DFT results

Ti2V3Cr (space group R-3m)
functional: PBEsol
lowest optical phonon at the zone centre (negative if imaginary): 151.2 cm⁻¹

HfS (space group I41md)
functional: PBEsol
lowest optical phonon at the zone centre (negative if imaginary): 127.3 cm⁻¹

LiFeI$_{4}$ (space group I-4, tetragonal)
functional: HISS
remark: not the ground state
lowest optical phonon at the zone centre (negative if imaginary): 24.99 cm⁻¹

Ga2TeS (space group P63mc), +0.8% biaxial strain in the (0001) plane
functional: rVV10
lowest optical phonon at the zone centre (negative if imaginary): 17.13 cm⁻¹

Rb2GaH5 (space group I4mm)
functional: HISS
lowest optical phonon at the zone centre (negative if imaginary): -376.1 cm⁻¹

wurtzite GaN (space group P6$_{3}$mc, hexagonal)
functional: r2SCAN
lowest optical phonon at the zone centre (negative if imaginary): 142.6 cm⁻¹
mean electronic relative permittivity: 5.427
mean lattice thermal conductivity at 300 K: 232.8 W/(m K)
lattice thermal conductivity across the c axis at 300 K: 236.2 W/(m K)
lattice thermal conductivity along the c axis at 300 K: 226.1 W/(m K)
mean lattice thermal conductivity at 300 K with a single isotope of each element: 320.1 W/(m K)
measured: electronic permittivity = 5.35 (hexagonal, 298 K), thermal conductivity = 2.3 W/(cm K) (wurtzite, 298 K), thermal conductivity = 2 W/(cm K) (single crystal, 1e+18 carriers per cm³, in the basal plane, 298 K, n-type, laser flash), thermal conductivity = 200 W/(m K) (along c)

Ti$_{6}$N (space group P-31m, trigonal)
functional: PBEsol
lowest optical phonon at the zone centre (negative if imaginary): 158.3 cm⁻¹

TiPd2 (space group I4/mmm)
functional: N12
lowest optical phonon at the zone centre (negative if imaginary): 141.1 cm⁻¹